{"formula": "Br3La", "case": "slab model of the (0001) surface, film thickness ~11 Å", "xc": "DFT (PBEsol)", "calculated smallest direct gap [eV]": 3.062}
{"formula": "TaTiW", "sg": "#156", "xc": "EAM (force field)", "elastic constant C44 [GPa]": 59.97, "Poisson's ratio (Hill average)": 0.309, "longitudinal speed of sound in a polycrystal [km/s]": 4.570, "transverse speed of sound in a polycrystal [km/s]": 2.402, "elastic Debye temperature [K]": 309.4}
{"formula": "RuNbO4", "sg": "I41md", "case": "(110) surface, 4.8 Å film", "xc": "HISS", "electron affinity [eV]": 5.38}
{"formula": "Ni5PdAgBi", "sg": "Amm2", "xc": "PET-OMat-S (machine-learned potential)", "shear modulus (Hill average) [GPa]": 45.75, "Young's modulus (Hill average) [GPa]": 124.4, "energy of mixing from Pd6AgBi and Ni6AgBi in the P4/mmm structure [meV/atom]": 17.90, "Poisson's ratio (Hill average)": 0.360, "longitudinal speed of sound in a polycrystal [km/s]": 4.401, "transverse speed of sound in a polycrystal [km/s]": 2.059}
{"formula": "Sc4Cu5Ag", "sg": "Amm2", "xc": "DFT (PBEsol)", "density of states within about 0.4 eV of the Fermi level [states/eV per atom]": 0.651, "highest zone-centre vibration of the computed cell [cm⁻¹]": 253.4, "energy of mixing from Sc2Ag3 and Sc2Cu3 in the I4/mmm structure [meV/atom]": 18.59}
{"formula": "Co3Ru5", "sg": "#156", "case": "(11-20) facet, 4.0-Å-thick slab", "xc": "DFT (r2SCAN)", "remark": "doubtful", "surface energy [J/m2]": 2.86}
{"formula": "Al8CuRu3", "sg": "#71", "case": "(010) facet, 12.5-Å-thick slab", "xc": "DFT (PBEsol)", "work function [eV]": 3.45}
{"formula": "CuLaS2", "sg": "#62", "case": "(100) facet, 21.5-Å-thick slab", "xc": "vdW-DF-C09", "remark": "doubtful: it includes the strain energy of another functional's geometry", "surface energy [J/m2]": 0.68}
{"formula": "NO2SrTa", "sg": "#99", "case": "neutral Ta vacancy (VTa), 30-atom simulation cell", "xc": "DD-RSH-CAM", "calculated gap between filled and empty levels [eV]": 1.859, "largest spin moment on one atom [μB]": 2.537}
{"formula": "Ge2Pt3SiTi3", "sg": "#44", "case": "(100) facet, 4.2-Å-thick slab", "xc": "WC", "remark": "doubtful: it includes the strain energy of another functional's geometry", "surface energy [J/m2]": 2.12}
{"formula": "Cu3Ni2Pt", "sg": "#8", "case": "(010) facet, 5.2-Å-thick slab", "xc": "HSE03", "magnetic moment [μB/atom]": 0.33}
{"formula": "AuCdCs2O", "sg": "#11", "case": "(010) facet, 9.7-Å-thick slab", "xc": "r2SCAN+D3(BJ)", "surface energy [J/m2]": 0.38}